Task: estimate the LAK on r2SCAN geometries result for F-43m GaAs containing 6.9×10²⁰ cm⁻³ of Se_As defects (3.12% of As sites) (periodic array of neutral dopants, at the undoped r2SCAN lattice, no spin-orbit coupling) (remark: not checked against measurements).
Answer: rms electron–defect scattering matrix element of the dopant multiplied by supercell volume Ω, for q = 0.96 Å⁻¹ at 0.42 eV from the conduction band edge 68 eV Å³

Q: What does harmonic transition-state theory on rev-vdW-DF2 give for the reaction Ir(CH2CHCH2)2(CH2CCH2)* → Ir(CH2CHCH2)2* + CH2CCH2* on Si-terminated IrSi(011) (axes b < a < c) (remark: this method missed its lab check on barriers; the barrier may be far too high, as the path may not begin at the reactant's lowest pose; no saddle was found on the path)?
A: The log10(k1/s⁻¹), forward step, T = 200 °C is 5.0, the log10(k1/s⁻¹), forward step, T = 300 °C is 6.8, the log10(k1/s⁻¹), forward step, T = 400 °C is 8.0 and the log₁₀(k_−1/s⁻¹), reverse step, per site with θ = 1 for each reacting adsorbate, T = 300 °C is 6.4.

Q: What does r2SCAN+rVV10 give for a top Si atom (originally bonded to 3 N and 1 F) carrying 1 acac (the surface has 1 F fewer) on β-Si3N4(0001) with 6.0 F and 6.0 NH per nm² (1.50 nm² cell)?
A: The Si Bader charge is 3.25 e, the summed ligand Bader charge is -0.83 e, the outward atomic displacement of Si is 0.01 angstrom, the shortest silicon–surface bond length is 1.69 angstrom and the number of surface bonds retained by the Si atom is 3.

Task: estimate the HSE06-D3(BJ)//r2SCAN+rVV10 result for pivalic acid adsorbed on a-HfO₂ with a surface OH coverage of 6.7 per nm² (1.19 nm² cell) (remark: not checked against measurements; one patch of a glass that a learned potential made).
Answer: adsorption energy of the intact molecule, negative when bound -1.62 eV

Task: estimate the dielectric-dependent range-separated hybrid r2SCAN result for O on S's site in free-standing monolayer SnS (puckered) (remark: the defect holds the carrier little better than the perfect sheet does; an unsure charge correction; such values missed their lab check).
Answer: trap level Et − Ev (2+/0) 0.27 eV, trap depth Ec − Et (2+/0) 2.81 eV and charge-state transition energy E(+2/0) on the absolute vacuum scale -5.40 eV

Q: What does scalar-relativistic r2SCAN give for the Mg–Ti pair (neutral atoms, isolated) (lowest electronic state found, spin-unrestricted)?
A: The expectation value of S² at a separation of 0.15 Å is 2.01, the expectation value of S² at a separation of 0.2 Å is 2.00, the expectation value of S² at a separation of 0.25 Å is 2.00, the expectation value of S² at a separation of 0.3 Å is 2.00, the expectation value of S² at a separation of 0.35 Å is 2.00 and the expectation value of S² at a separation of 0.4 Å is 0.00.

Task: estimate the r2SCAN+rVV10 result for a single Al adatom on free-standing pristine monolayer 1H-MoS₂ under 4% biaxial tensile strain (where it lands) (remark: the spin state depends on the k-mesh).
Answer: Hirshfeld spin population of Al, N↑ − N↓ 0.01 Bohr magnetons and total magnetisation 1 Bohr magnetons

Q: What does r2SCAN ΔSCF on r2SCAN+rVV10 geometries give for an O atom (in C3H9O3Si; bonded to H and O; accepting an H bond from O, donating an H bond to O) of the adsorbed product of the step O-SiMe3* + O3 → O-SiMe2(CH2-OOOH)* (earlier: SiMe3(NMe2) binds at O-H and loses NMe2 as HNMe2) on (101) face of alpha-cristobalite SiO₂ carrying 4.9 hydroxyls per square nanometre as single silanols (coverage 0.61 per nm²) (remark: not checked against measurements; the product may have lower forms)?
A: The initial-state O 1s CLS vs O bonded to O in O₃(g) is -0.66 eV.

Task: estimate the r2SCAN+rVV10 result for the reaction Ge2H6(g) → Ge2H5* + H* (dissociative adsorption; Ge2H5 goes to the Ge atom and H to the Si atom) at neighbouring atoms of two dimers in one row (bare Si and bare Ge) on clean (001) surface of silicon with 2×1 periodicity (2.36 nm² cell).
Answer: r(Ge-Ge), bond formed, in the product geometry 2.43 angstrom and H–Si distance for the bond formed in the reaction, in the product 1.50 angstrom

Q: What does scalar-relativistic MP2 give for the V–Pt pair (neutral atoms, isolated) (lowest electronic state found, head-on collision, by centre-of-mass energy) (remark: not checked against measurements; lacks spin-orbit coupling, which matters here; far from CCSD(T), as second order isn't enough)?
A: The classical turning point at 1 eV is 1.587 angstrom, the classical turning point at 3 eV is 1.541 angstrom and the classical turning point at 10 eV is 1.437 angstrom.

Q: What does PBEsol give for wurtzite AlN with Be on 4.17% of the cation sites and O on 4.17% of the anion sites (stress-free, one quasi-random Al46Be2N46O2 cell) (remark: not checked against measurements)?
A: The cell parameter a is 3.106 angstrom and the c-axis lattice parameter is 4.960 angstrom.

Q: What does ωB97M-V//ωB97X-D3(BJ) give for rearranged SnO(OH)⁺ → Sn(OH) + O⁺ (gas phase) (remark: not checked against measurements)?
A: The energy of dissociation at 0 K is 8.58 eV.